First-principles data

| formula | space group | functional | magnetization M [Bohr magnetons per atom] |
|---|---|---|---|
| YPtCd2 | Fm-3m | r²SCAN | 0.00 |
| AgAsSe<sub>2</sub> | R-3m, #166 | r2SCAN+rVV10 | 0.00 |